Calculated properties

At the HSE06@PBE level, OsSeTe in Pmn2₁, orthorhombic shows a theoretical smallest direct gap of 1.534 eV.